* Ba3IrCl2 (C2/m): r2SCAN+rVV10 bare plasma frequency ωpl 1.18 eV, rms band velocity at the Fermi level 1.68 ×10⁵ m/s, figure of merit ρ0λ 62.9 ×10⁻¹⁶ Ω m², minimum plasma frequency 1.07 eV, maximum plasma frequency 1.24 eV, product of bulk resistivity and mean free path (ρ0λ) along the optimal axis 56.5 ×10⁻¹⁶ Ω m²
* K6TeO6 (R-3): r2SCAN shifted to the HSE06 gap threshold energy for direct absorption of 1 per micrometer 3.98 eV, calculated E_onset − Eg 0.63 eV, threshold energy for direct absorption of 10 per micrometer 4.53 eV, linear absorption coefficient (direct transitions, 589 nm) 0.00 per μm, ideal solar cell efficiency for a 0.5 μm thick absorber with direct absorption only 0.2 %